Compound; Space group; Method; Result
TmNiP; P6₃/mmc; r2SCAN meta-GGA; "avg. Bader charge (Tm) 1.72 e; avg. Bader charge (Ni) -0.48 e; avg. Bader charge (P) -1.24 e"
Y₂Ni₃RhGa₄; P-4m2; r2SCAN meta-GGA; "nearest-neighbour bond length d(Ni–Ga) 2.33 Å; nearest-neighbour bond length d(Rh–Ga) 2.43 Å; nearest-neighbour bond length d(Y–Ni) 3.10 Å"
Mn5Sb; Cmmm; r2SCAN meta-GGA; "resistivity × MFP, worst axis 26.4 ×10⁻¹⁶ Ω m²; transport spin polarization P_t 11 %"
SrAl₂SiO₃N₂; P2₁2₁2₁; HSE06 hybrid DFT; computed electronic band gap 5.29 eV
MgAg₂Zn₉; P6/mmm; r2SCAN meta-GGA; "ε_2^inter(0.5 eV) 70; ε_2^inter(0.75 eV) 56; ε_2^inter(1 eV) 55; ε_2^inter(1.25 eV) 44; ε_2^inter(1.5 eV) 35; ε_2^inter(2 eV) 29"
Sc₅Au₄Zn; P4/mmm; r2SCAN meta-GGA; "bare intraband plasma frequency ħω_p 4.84 eV; minimum unscreened ħω_p over polarizations 3.93 eV; lowest volume plasmon energy E_p 12.25 eV; quasi-static Q_LSPR (−ε_1/ε_2) at 633 nm 0.33; solar absorptance α_s (opaque) 43 %; daylight transmittance of a 10 nm film 52 %"
TiSnSe2; P63/mmc; r2SCAN meta-GGA; density of states at the Fermi energy 0.40 per eV per atom
Mn₂ZnGa; I4/mmm; r2SCAN meta-GGA; "nearest-neighbour bond length d(Mn–Ga) 2.68 Å; nearest-neighbour bond length d(Mn–Zn) 2.68 Å"
Fe7SnN2; P4/mmm; r2SCAN meta-GGA; net spin moment 1.79 μB per atom
Ba₉In₃N₂; P6₃/mmc; r2SCAN meta-GGA; "nearest-neighbour bond length d(Ba–N) 2.62 Å; nearest-neighbour bond length d(Ba–In) 3.93 Å"
Np₂PuScP₄; P2/m; r2SCAN meta-GGA; "absolute local spin moment on Np including SOC 3.26 μB; absolute local spin moment on Pu including SOC 4.35 μB; total spin magnetic moment with spin-orbit coupling 4.82 μB per formula unit"
TaSe5; Cmcm; r2SCAN+rVV10; "average Bader volume per Ta atom 12.8 Å3; average Bader volume per Se atom 26.9 Å3"